1. intermetallic Co₈FeAg (space group P2/c), superlattice with 2/2 periodicity: MACE-MPA-0 (machine-learned potential) ΔH_f 0.16 eV atom⁻¹
2. hafnium zirconium boride (HfZrB₄) (space group P6/mmm), superlattice with 2/2 periodicity: DFT-r2SCAN ΔH_f -1.07 eV atom⁻¹
3. NaTmSe2 (space group R-3m): DFT-r2SCAN ΔH_f -1.88 eV atom⁻¹
4. Zr4RhCu (space group Cmmm): PET-OMAD-S (machine-learned potential) ΔH_f -0.35 eV atom⁻¹
5. intermetallic TiNb₂ (space group Cmcm): PET-OMat-S (machine-learned potential) ΔH_f 0.04 eV atom⁻¹
6. palladium telluride (Pd₂Te) (space group P6₃/mmc): DFT (LDA) ΔH_f -0.26 eV atom⁻¹
7. Zr2Co2Ni (space group Immm): DFT-PBEsol ΔH_f -0.36 eV atom⁻¹
8. Sr₂Ba₂SeSTe₂ (space group Pmm2), superlattice with 1/1 periodicity: DFT-PBEsol ΔH_f -1.89 eV atom⁻¹
9. Ni₂ZrHfSi₂Ge₂ (space group Pmm2), superlattice with 1/1 periodicity: DFT-PBEsol ΔH_f -0.67 eV atom⁻¹
10. NaCuMnTeSe (space group P3m1), 2 + 2 superlattice: SevenNet-0 (machine-learned potential) ΔH_f -0.47 eV atom⁻¹
11. barium sulfide (Ba₆S₅) (space group C2/m): DFT-r2SCAN ΔH_f -2.17 eV atom⁻¹
12. lithium tungsten sulfide (Li₂WS₃) (space group R3̄c): DFT-PBEsol ΔH_f -0.87 eV atom⁻¹
13. Ta4Mn3Fe (space group Pmmm): DFT-PBEsol ΔH_f -0.25 eV atom⁻¹
14. intermetallic TiPd₂Al (space group P6₃/mmc): DFT-PBEsol ΔH_f -0.69 eV atom⁻¹
15. In₄Sr₃BaAs₂P₂ (space group I4mm), superlattice with 1/1 periodicity: PBEsol+D3(BJ) (remark: doubtful: it includes the strain energy of another functional's geometry) ΔH_f -0.67 eV atom⁻¹
16. intermetallic Ti₂CdAu (space group P4mm), superlattice with 1/1 periodicity: BLYP (remark: doubtful: it includes the strain energy of another functional's geometry) ΔH_f -0.19 eV atom⁻¹